[r2SCAN+rVV10] Sn2VS3Te2Se (Cm, No. 8): calculated VBM–CBM gap = 0.00 eV